Calculated properties

Within BLYP, HfSiC2 in #156 is found to have a hole mass (harmonic mean over directions) of 0.934 m_e. Within r2SCAN meta-GGA, CsPbGaCl6 in #149 (remark: doubtful) is found to have a hole mass (harmonic mean over directions) of 8.101 m_e.